Simulation summary

r²SCAN+rVV10 run on Sn(NMe2)4 adsorbed on a free sheet of graphene, adsorbed as the whole molecule, 0.77 per square nanometre finished: minimum non-bonding separation of adsorbate H from surface C = 2.66 Å
r²SCAN+rVV10 run on HF adsorbed on Si(111), with one CH3 on each top Si atom, coverage 0.87 per nm², intact finished: minimum non-bonding separation of adsorbate H from surface C = 2.20 Å, largest adsorption-induced change in F-H bond length = 0.007 Å